PBEsol gives the band of the Si-Si stretch of SiH3 bonded to Si (mixed with the motion of the slab's own bonds; Si-Si stretch of SiH2 bonded to two Si; one mode per cell) at the reacting site after the step Si2H6(g) → Si2H5* + H* (at two bonded surface atoms (bare Si and bare Si)) on otherwise H-saturated Si(110) surface (1.3 nm² per periodic cell) (remark: not checked against measurements; the product may have lower forms; less sure, as it couples to atoms that were held; rough, from few k-points) an infrared intensity (per cell, summed over both in-plane directions) of 6.6 km/mol.

r2SCAN+rVV10 gives the band of the Si-O stretch of O bonded to Hf and Si (mixed with the symmetric Hf-O stretch of O bonded to Hf and Si; the higher in wavenumber of 2 such; one mode per cell) at the reacting site after the step O-H* + O-HfCl3* → (O)2HfCl2* + HCl (earlier: HfCl4 binds at O-H and loses Cl as HCl) on amorphous SiO2 with 4.1 OH per nm² (1.5 nm² cell) (remark: not checked against measurements; one small patch, and a learned potential made the glass; the product may have lower forms) an infrared intensity (per cell, field normal to the surface) of 290 km/mol.